DFT results

Within PBEsol on rescaled r²SCAN geometries, the C-O pair (interstitial C and interstitial O) in Mo (Im-3m) (108-site supercell) (remark: not checked against measurements; the interaction reaches far, so further shells and periodic images may matter; only an order of magnitude, with no vibrational entropy) is found to have a base-10 logarithm of the mass-action constant for pair formation at 100 °C (dilute solution, concentrations per host atom) of 7.1 and a base-10 logarithm of the mass-action constant for pair formation at 400 °C (dilute solution, concentrations per host atom) of 4.3.